First-principles data

A (11-20) slab of Be₂Hf (P6/mmm) (7.5 Å thick) was studied in PBEsol, where its density of states within about 0.2 eV of the Fermi level equals 0.992 states/eV per atom.